Simulation summary

A15 IrNb$_{3}$, Pd substitutional on Ir (Pd$_{\mathrm{Ir}}$), 1/8 substitution by PBEsol → substitution energy 1.04 eV
orthorhombic Sn$_{2}$GeSiO$_{8}$ (Imm2, orthorhombic), In substitutional on Sn (In$_{\mathrm{Sn}}$) (site 1 of 2), 1/8 substitution by PBE+D3 (remark: doubtful: it includes the strain energy of another functional's geometry) → substitution energy 2.19 eV
orthorhombic ReTa (Cmmm, orthorhombic), Hf substitutional on Ta (Hf$_{\mathrm{Ta}}$), 1/16 substitution by LDA → substitution energy 0.04 eV
tetragonal WO$_{3}$ (P4/nmm, tetragonal), Nb substitutional on W (Nb$_{\mathrm{W}}$), 1/8 substitution by PET-OMAD-S (machine-learned potential) → substitution energy -0.20 eV
orthorhombic Mo$_{2}$WNbSe$_{8}$ (Pmm2, orthorhombic), As substitutional on Se (As$_{\mathrm{Se}}$) (site 1 of 4), 1/16 substitution by rev-vdW-DF2 → substitution energy 1.60 eV
hexagonal HfC (P6$_{3}$mc, hexagonal), P substitutional on C (P$_{\mathrm{C}}$) (site 2 of 2), 1/16 substitution by PET-OMat-S (machine-learned potential) (remark: doubtful: it relaxed to a cell whose proportions differ from the given one's by over 8%) → substitution energy -0.13 eV
tetragonal Zr$_{2}$HfSiO$_{8}$ (I$\bar{4}$, tetragonal), Al substitutional on Si (Al$_{\mathrm{Si}}$), 1/4 substitution by PBE (remark: doubtful: it includes the strain energy of another functional's geometry) → substitution energy 1.99 eV
tetragonal ordered Sc$_{0.75}$In$_{0.25}$N (I4/mmm, tetragonal), Al substitutional on In (Al$_{\mathrm{In}}$), 1/4 substitution by LDA (remark: doubtful: it includes the strain energy of another functional's geometry) → substitution energy -2.81 eV
trigonal ordered W$_{0.5}$Mo$_{0.5}$Al$_{5}$ (P312, trigonal), Hg substitutional on Al (Hg$_{\mathrm{Al}}$) (site 4 of 5), 1/30 substitution by optB88-vdW (remark: doubtful: it includes the strain energy of another functional's geometry) → substitution energy 1.77 eV
trigonal ordered Ga$_{0.75}$Al$_{0.25}$N (P3m1, trigonal), C substitutional on N (C$_{\mathrm{N}}$) (site 1 of 4), 1/16 substitution by MACE-MPA-0 (machine-learned potential) → substitution energy 2.92 eV
trigonal WHfN (P31m, trigonal), B substitutional on N (B$_{\mathrm{N}}$) (site 2 of 2), 1/9 substitution by WC (remark: doubtful: it includes the strain energy of another functional's geometry) → substitution energy 2.22 eV
wurtzite ZnTe (P6$_{3}$mc, hexagonal), Mg substitutional on Zn (Mg$_{\mathrm{Zn}}$), +0.8% (0001) epitaxial strain, dopant fraction 1/18 by LDA (remark: doubtful: it includes the strain energy of another functional's geometry) → substitution energy -0.84 eV
trigonal SnGe$_{2}$SeTe$_{2}$ (P3m1, trigonal), Sb substitutional on Te (Sb$_{\mathrm{Te}}$) (3-fold site), 1/8 substitution by PBEsol (remark: doubtful: it includes the strain energy of another functional's geometry) → substitution energy 0.59 eV
trigonal BaLiP (P31m, trigonal), Se substitutional on P (Se$_{\mathrm{P}}$) (next to 3 Ba and 6 Li), 1/9 substitution by WC (remark: doubtful: it includes the strain energy of another functional's geometry) → substitution energy -0.53 eV
monoclinic Zn$_{5}$MgO$_{6}$ (Cm, monoclinic), Ag substitutional on Zn (Ag$_{\mathrm{Zn}}$) (site 5 of 5), 1/15 substitution by r2SCAN+D3(BJ) (remark: doubtful: it includes the strain energy of another functional's geometry) → substitution energy 4.28 eV
BaZn2P2 (I4/mmm), Se substituting for P, 1 in 10 by PET-MAD-S 1.6 (machine-learned potential) → substitution energy -0.63 eV